crystal  functional  remark  result
glassy Se<sub>52</sub>Si<sub>48</sub>  r2SCAN+rVV10  a learned potential made the glass  mean Born effective charge of selenium -1.25 e; mean Born effective charge of silicon 1.36 e
glassy HfO<sub>2</sub>-Al<sub>2</sub>O<sub>3</sub>-TiO<sub>2</sub> (molar ratio 47.6:22:30.5)  r2SCAN+rVV10  a learned potential made the glass  mean Born effective charge of aluminum 3.08 e; mean Born effective charge of hafnium 5.07 e; mean Born effective charge of oxygen -2.32 e; mean Born effective charge of titanium 4.66 e
glassy Al<sub>2</sub>O<sub>3</sub>-BaO-HfO<sub>2</sub>-SrO (molar ratio 36.1:29.9:17.7:16.3)  r2SCAN+rVV10  a learned potential made the glass  mean Born effective charge of aluminum 2.58 e; mean Born effective charge of barium 2.66 e; mean Born effective charge of hafnium 4.35 e; mean Born effective charge of oxygen -2.02 e; mean Born effective charge of strontium 2.45 e
glassy Hf<sub>0.49</sub>Al<sub>0.29</sub>Zr<sub>0.22</sub>O<sub>0.83</sub>N<sub>0.68</sub>  r2SCAN+rVV10  a learned potential made the glass  mean Born effective charge of aluminum 2.85 e; mean Born effective charge of hafnium 4.72 e; mean Born effective charge of nitrogen -3.10 e; mean Born effective charge of oxygen -2.54 e; mean Born effective charge of zirconium 4.91 e
glassy Si<sub>0.56</sub>Al<sub>0.37</sub>Zr<sub>0.07</sub>O<sub>1.66</sub>N<sub>0.11</sub>  r2SCAN+rVV10  a learned potential made the glass  mean Born effective charge of aluminum 2.80 e; mean Born effective charge of nitrogen -2.08 e; mean Born effective charge of oxygen -1.76 e; mean Born effective charge of silicon 3.21 e; mean Born effective charge of zirconium 4.40 e
glassy Si<sub>0.66</sub>Al<sub>0.26</sub>Ba<sub>0.08</sub>O<sub>1.01</sub>N<sub>0.52</sub>  r2SCAN+rVV10  a learned potential made the glass  mean Born effective charge of aluminum 2.69 e; mean Born effective charge of barium 2.69 e; mean Born effective charge of nitrogen -2.16 e; mean Born effective charge of oxygen -1.84 e; mean Born effective charge of silicon 3.13 e
glassy Si<sub>0.8</sub>La<sub>0.15</sub>Zr<sub>0.05</sub>O<sub>1.06</sub>N<sub>0.57</sub>  r2SCAN+rVV10  a learned potential made the glass  mean Born effective charge of lanthanum 3.95 e; mean Born effective charge of nitrogen -2.32 e; mean Born effective charge of oxygen -1.96 e; mean Born effective charge of silicon 3.24 e; mean Born effective charge of zirconium 4.52 e
glassy HfO<sub>2</sub>-Lu<sub>2</sub>O<sub>3</sub> (molar ratio 78:22)  r2SCAN+rVV10  a learned potential made the glass  mean Born effective charge of hafnium 4.85 e; mean Born effective charge of lutetium 3.76 e; mean Born effective charge of oxygen -2.45 e
amorphous In88Sn12 oxide  r2SCAN+rVV10  a learned potential made the glass  mean Born effective charge of indium 3.26 e; mean Born effective charge of oxygen -2.15 e; mean Born effective charge of tin 4.04 e
glassy In<sub>2</sub>O<sub>3</sub>-ZnO-SnO<sub>2</sub> (35.1 mol% In<sub>2</sub>O<sub>3</sub> and 16.2 mol% SnO<sub>2</sub>, balance ZnO)  r2SCAN+rVV10  a learned potential made the glass  mean Born effective charge of indium 3.25 e; mean Born effective charge of oxygen -2.13 e; mean Born effective charge of tin 3.95 e; mean Born effective charge of zinc 2.14 e
glassy Ge<sub>48</sub>Te<sub>29</sub>Se<sub>23</sub>  r2SCAN+rVV10  a learned potential made the glass  mean Born effective charge of germanium 2.18 e; mean Born effective charge of selenium -2.15 e; mean Born effective charge of tellurium -1.92 e
glassy Te<sub>58</sub>Sb<sub>42</sub>  r2SCAN+rVV10  a learned potential made the glass  mean Born effective charge of antimony 3.18 e; mean Born effective charge of tellurium -2.30 e
glassy S<sub>53</sub>Te<sub>27</sub>Si<sub>20</sub>  r2SCAN+rVV10  a learned potential made the glass  mean Born effective charge of sulfur -1.25 e; mean Born effective charge of silicon 2.55 e; mean Born effective charge of tellurium 0.57 e
glassy AlO<sub>0.64</sub>N<sub>0.57</sub>  r2SCAN+rVV10  a learned potential made the glass  mean Born effective charge of aluminum 2.67 e; mean Born effective charge of nitrogen -2.34 e; mean Born effective charge of oxygen -2.06 e
amorphous Si42Al31B16Mg11 oxide  r2SCAN+rVV10  a learned potential made the glass  mean Born effective charge of aluminum 2.75 e; mean Born effective charge of boron 2.16 e; mean Born effective charge of magnesium 2.07 e; mean Born effective charge of oxygen -1.66 e; mean Born effective charge of silicon 3.17 e
glassy SiO<sub>2</sub>-Al<sub>2</sub>O<sub>3</sub>-Na<sub>2</sub>O (molar ratio 87:8.5:4.5)  r2SCAN+rVV10  a learned potential made the glass; the cells have voids  mean Born effective charge of aluminum 2.64 e; mean Born effective charge of sodium 1.11 e; mean Born effective charge of oxygen -1.61 e; mean Born effective charge of silicon 3.13 e